DFT results

molybdenum monocarbide (MoC) (P63/mmc, No. 194), (10-10) face, film 10.0 angstroms in thickness by PBEsol → E_surf 2.50 J/m2
N2 Ti3 (0001) surface (R-3c, No. 167), film 9.5 angstroms in thickness by BLYP → work function Φ 4.20 eV
Ag3 Mg1 (100) surface (I4/mmm, No. 139), film 8.1 angstroms in thickness by r2SCAN (remark: doubtful: it includes the strain energy of another functional's geometry) → E_surf 1.01 J/m2
Mo1 Se4 Ta1 (Cm, No. 8), neutral Se-site vacancy (VSe) (site 2 of 4), 36-atom host supercell, chemical potentials taken from the elemental phases by rVV10 → formation enthalpy 2.69 eV
O6 Pb5 Sn1 (Pm, No. 6), isolated sheet, 1L by rVV10 → harmonic average of the effective mass of holes over crystal directions 6.334 mₑ
Al3 Ga1 O6 (R3, No. 146), neutral Ga-site vacancy (VGa), 40-atom host supercell, chemical potentials taken from the elemental phases by PBE+D4 (remark: doubtful: it includes the strain energy of another functional's geometry) → formation enthalpy 8.81 eV
Pb4Te3S (Pm-3m) by PBEsol → calculated energy band gap 0.00 eV
As1 I1 Ni2 (P-6m2, No. 187) by LDA → K0 107 GPa
Ge2 S3 Se3 Sn1 (P31m, No. 157) by r²SCAN+D3(BJ)-ATM → electron band mass 0.36 mₑ
Mg2 O6 Si1 Ti1 (R3, No. 146) by PBE0 → calculated max. energy gap near EF 5.892 eV, calculated occupied-unoccupied gap 5.892 eV
TiMo (Cmmm), (100) surface, 7.9 Å film by PBE+rVV10L → electronic density of states near the Fermi level (within about 0.2 eV) 1.290 states/eV per atom
Cu1 Rh2 Se4 (I41/amd, No. 141), I incorporated on the Se sublattice (ISe), 1/16 substitution by r2SCAN → substitutional energy 0.42 eV
Cd4 F3 H5 (P-43m, No. 215) by PET-MAD-S 1.6 (machine-learned potential) → E_form -0.57 eV atom⁻¹
Ge3 Si1 (Cc, No. 9) by PBE → crystal density 4.879 g/cm3, mean NN distance 2.432 Å, unit-cell edge length a 9.791 Å, b-axis lattice constant 6.945 Å, length of lattice vector c 6.942 Å, ∠(a, c) of the conventional cell 134.8 degrees
NaNO2 (Imm2), (010) surface, 8.1 Å film by PBEsol → calculated direct band gap 1.856 eV; vs observed: bulk NaNO2 (Imm2): optical gap = 3.14 eV (single crystal, 298 K, approximate, optical absorption edge)
Sn4Se3S (Pm-3m) by PET-OMat-S (machine-learned potential) (remark: doubtful: the cell and its end members may not have kept one structure) → energy of mixing ΔE_mix (reference states: SnSe and SnS, both in space group Fm-3m) 10.50 meV atom⁻¹